Calculated properties

Compound & Symmetry & Theory & Result \\
\hline
CoPd2 & Immm, orthorhombic & r²SCAN & magnetic moment per atom 0.9 Bohr magnetons per atom \\
AgRhZr4 & P4/mmm, tetragonal & r²SCAN & density 7.83 g/cm³; E_hull (compound itself excluded from the hull) -3 meV per atom; energy of cohesion 5.53 eV per atom; total density of states (TDOS) at E_F 0.60 per eV per atom \\